Calculations on PdIn in R-3m with CHGNet 0.3.0 (machine-learned potential) yield a relative total energy (P213 phase taken as zero) of 24.02 meV atom⁻¹.
Calculations on CsCl-type CoSi with AM05 (remark: doubtful: it includes the strain energy of another functional's geometry) yield a relative total energy (P213 phase taken as zero) of 205.5 meV atom⁻¹.